{"compound": "Ca2MgNSb", "space_group": "P4/mmm", "method": "PET-OMat-S (machine-learned potential)", "shear modulus (Hill average) [GPa]": 47.51, "Young's modulus (Hill average) [GPa]": 112.7, "elastic constant C11 [GPa]": 117.2, "elastic constant C12 [GPa]": 15.09, "elastic constant C13 [GPa]": 40.09, "elastic constant C33 [GPa]": 114.7}
{"compound": "Pt3AuAl8", "space_group": "Pm-3m", "method": "MACE-MPA-0 (machine-learned potential)", "remark": "without LO-TO splitting", "highest zone-center phonon frequency [cm-1]": 303}